Calculated properties

Task: estimate the DD-PBE0 on HSE06 geometries result for the La–W complex (LaZr–WHf) in ordered Hf$_{0.5}$Zr$_{0.5}$O$_{2}$ [Pc] (polar orthorhombic phase, Hf and Zr in alternate (001) planes, charge -3, spin 1, about C1 symmetry, nucleus: O with 2 Zr at 2.00 to 2.10 Å and 1 W at 2.07 Å, 2.07 Å from the atom with the most spin).
Answer: ¹⁷O hyperfine coupling (A$_{xx}$ + A$_{yy}$ + A$_{zz}$)/3 -3.73 MHz, A$_{dip}$(¹⁷O) (A∥ = A$_{iso}$ + 2A_dip) 2.69 MHz and N↑ − N↓ in the atom's Voronoi cell 0.074 electrons

Q: What does HSE06 give for the Hf–La complex (HfAl–LaAl) in alpha-aluminum(III) oxide [R-3c] (charge +2, spin 1/2, about C1 symmetry, nucleus: O with 4 Al at 1.83 to 1.97 Å, 2.73 Å from the atom with the most spin)?
A: The ¹⁷O hyperfine coupling (A$_{xx}$ + A$_{yy}$ + A$_{zz}$)/3 is -4.17 MHz, the A$_{dip}$(¹⁷O) (A∥ = A$_{iso}$ + 2A_dip) is -4.84 MHz, the C$_{Q}$(¹⁷O) is 2.17 MHz, the EFG asymmetry parameter η is 0.65, the N↑ − N↓ in the atom's Voronoi cell is 0.026 electrons and the spin-up minus spin-down s occupation in the atom's PAW sphere is 0.001 electrons.

Q: What does r²SCAN on HSE06 geometries give for W on Ge's site in rutile GeO2 [P42/mnm] (charge +1, spin 1/2, about D2h symmetry, nucleus: O with 3 Ge at 1.87 to 1.91 Å, 4.42 Å from the atom with the most spin, mean of 8 alike) (remark: in a test radical the isotropic part was over 25% off the all-electron value)?
A: The ¹⁷O hyperfine coupling (A$_{xx}$ + A$_{yy}$ + A$_{zz}$)/3 is -1.13 MHz and the A$_{dip}$(¹⁷O) (A∥ = A$_{iso}$ + 2A_dip) is -0.45 MHz.

Task: estimate the HSE06 result for the Al–Li complex (Al$_\text{Hf}$–Li$_\text{i}$) in m-hafnium(IV) oxide (charge +1, spin 1/2, about C1 symmetry, nucleus: O with 3 Hf at 2.05 to 2.12 Å, 4.93 Å from the atom with the most spin).
Answer: ¹⁷O hyperfine coupling (A$_{xx}$ + A$_{yy}$ + A$_{zz}$)/3 -2.69 MHz, A$_{dip}$(¹⁷O) (A∥ = A$_{iso}$ + 2A_dip) -2.38 MHz, N↑ − N↓ in the atom's Voronoi cell 0.013 electrons and l = 1 component of the spin population in the atom's PAW sphere 0.011 electrons

Task: estimate the PBEsol on HSE06 geometries result for the Al–Al complex (AlSi–AlSi) in disilicon dinitride oxide (Si$_{2}$N$_{2}$O) [Cmc2$_{1}$] (charge -1, spin 1/2, about C1 symmetry, nucleus: O with 1 Si at 1.59 Å and 1 Al at 1.70 Å, 2.81 Å from the atom with the most spin).
Answer: ¹⁷O hyperfine coupling (A$_{xx}$ + A$_{yy}$ + A$_{zz}$)/3 -8.15 MHz, A$_{dip}$(¹⁷O) (A∥ = A$_{iso}$ + 2A_dip) -3.84 MHz, C$_{Q}$(¹⁷O) -2.97 MHz and N↑ − N↓ in the atom's Voronoi cell 0.024 electrons

Q: What does r²SCAN on HSE06 geometries give for Ag on Ti's site in tetragonal SrTiO3 [I4/mcm] (charge -2, spin 1/2, about Ci symmetry, nucleus: O with 1 Ti at 1.84 Å, 1 Ag at 2.07 Å and 4 Sr at 2.61 to 2.94 Å, 2.07 Å from the atom with the most spin, mean of 2 alike) (remark: some of the distortion may be the host's own; in a test radical the isotropic part was over 25% off the all-electron value)?
A: The ¹⁷O hyperfine coupling (A$_{xx}$ + A$_{yy}$ + A$_{zz}$)/3 is -76.2 MHz and the A$_{dip}$(¹⁷O) (A∥ = A$_{iso}$ + 2A_dip) is -20.1 MHz.

Task: estimate the r²SCAN on HSE06 geometries result for substitutional Re on the Si site (ReSi) in alpha-quartz silicon(IV) oxide (charge 0, spin 1/2, about C2 symmetry, nucleus: O with 1 Si at 1.62 Å and 1 Re at 1.89 Å, 1.89 Å from the atom with the most spin, mean of 2 alike) (remark: in a test radical the isotropic part was over 25% off the all-electron value).
Answer: ¹⁷O hyperfine coupling (A$_{xx}$ + A$_{yy}$ + A$_{zz}$)/3 -7.18 MHz and A$_{dip}$(¹⁷O) (A∥ = A$_{iso}$ + 2A_dip) -12.0 MHz

Q: What does r²SCAN on HSE06 geometries give for the Si–vacancy complex (SiLa–VO) in hexagonal lanthanum sesquioxide [P-3m1] (charge +2, spin 1/2, on the O site with 6 La at a mean 2.73 Å, about Cs symmetry, nucleus: O with 1 Si at 1.65 Å and 3 La at 2.65 to 2.84 Å, 5.35 Å from the atom with the most spin, mean of 2 alike) (remark: in a test radical the isotropic part was over 25% off the all-electron value)?
A: The ¹⁷O hyperfine coupling (A$_{xx}$ + A$_{yy}$ + A$_{zz}$)/3 is -7.05 MHz and the A$_{dip}$(¹⁷O) (A∥ = A$_{iso}$ + 2A_dip) is -1.45 MHz.

Q: What does r²SCAN on HSE06 geometries give for Ti on Zr's site in monoclinic ZrO2 [P21/c] (charge -1, spin 1/2, about C1 symmetry, nucleus: O with 1 Ti at 2.03 Å and 2 Zr at 2.04 to 2.11 Å, 2.03 Å from the atom with the most spin) (remark: in a test radical the isotropic part was over 25% off the all-electron value)?
A: The ¹⁷O hyperfine coupling (A$_{xx}$ + A$_{yy}$ + A$_{zz}$)/3 is 2.65 MHz and the A$_{dip}$(¹⁷O) (A∥ = A$_{iso}$ + 2A_dip) is -1.63 MHz.

Q: What does HSE06 give for the Ga–vacancy complex (GaMg–VMg) in B1 magnesium monoxide (charge +1, spin 1, about C2v symmetry, nucleus: O with 5 Mg at 2.02 to 2.06 Å, 3.06 Å from the atom with the most spin, mean of 2 alike)?
A: The ¹⁷O hyperfine coupling (A$_{xx}$ + A$_{yy}$ + A$_{zz}$)/3 is -3.34 MHz, the A$_{dip}$(¹⁷O) (A∥ = A$_{iso}$ + 2A_dip) is -2.72 MHz, the C$_{Q}$(¹⁷O) is -0.66 MHz, the EFG asymmetry parameter η is 0.78, the N↑ − N↓ in the atom's Voronoi cell is 0.059 electrons and the spin-up minus spin-down s occupation in the atom's PAW sphere is 0.001 electrons.

Task: estimate the r²SCAN on HSE06 geometries result for P on Si's site next to Ti on Hf's site in HfSiO4 [I41/amd] (charge 0, spin 1/2, about C2v symmetry, nucleus: O with 1 Si at 1.63 Å, 1 Ti at 2.10 Å and 1 Hf at 2.25 Å, 2.1 Å from the atom with the most spin, mean of 2 alike) (remark: in a test radical the isotropic part was over 25% off the all-electron value).
Answer: ¹⁷O hyperfine coupling (A$_{xx}$ + A$_{yy}$ + A$_{zz}$)/3 6.25 MHz and A$_{dip}$(¹⁷O) (A∥ = A$_{iso}$ + 2A_dip) -0.12 MHz

Task: estimate the PBEsol on HSE06 geometries result for the Be–vacancy complex (BeGa–VO) in beta-gallium sesquioxide (charge 0, spin 1/2, on the Ga site with 4 O at a mean 1.84 Å and the O site with 3 Ga at a mean 1.91 Å, about Cs symmetry, nucleus: O with 3 Ga at 1.83 to 1.93 Å, 1.93 Å from the atom with the most spin, mean of 2 alike) (remark: this charge is never the stable one).
Answer: ¹⁷O hyperfine coupling (A$_{xx}$ + A$_{yy}$ + A$_{zz}$)/3 -55.7 MHz, A$_{dip}$(¹⁷O) (A∥ = A$_{iso}$ + 2A_dip) -2.74 MHz, C$_{Q}$(¹⁷O) 6.81 MHz and N↑ − N↓ in the atom's Voronoi cell 0.030 electrons

Q: What does r²SCAN on HSE06 geometries give for substitutional Fe on the Y site (FeY) in cubic yttrium sesquioxide [Ia-3] (charge 0, spin 5/2, on the Y site with 6 O at a mean 2.28 Å, about S6 symmetry, nucleus: O with 1 Fe at 2.13 Å and 3 Y at 2.27 to 2.32 Å, 2.13 Å from the atom with the most spin, mean of 6 alike) (remark: in a test radical the isotropic part was over 25% off the all-electron value)?
A: The ¹⁷O hyperfine coupling (A$_{xx}$ + A$_{yy}$ + A$_{zz}$)/3 is -11.1 MHz and the A$_{dip}$(¹⁷O) (A∥ = A$_{iso}$ + 2A_dip) is -2.40 MHz.